Computed values

rVV10 run on Ga6Se5S (No. 156), +0.8% uniaxial deformation along [1-100] finished: volume per atom = 25.2 A^3/atom
DFT-r2SCAN run on Cu-Al-Bi compound CuAlBi (No. 186) finished: density = 7.694 g/cm3, mean nearest-neighbour (NN) spacing = 2.592 Å, cell length a = 4.251 Å, unit-cell edge length c = 8.260 Å, average distance from the Al site to its 3 nearest neighbors = 2.509 Å